AgNiIn2 (P3m1)
functional: PET-OMAD-S (machine-learned potential)
volume per atom: 19 Å³/atom

Hg2Cd3SSe4 (R3m, no. 160), uniaxial strain ∥ [0001]: +2%
functional: PBEsol
volume per atom: 28 Å³/atom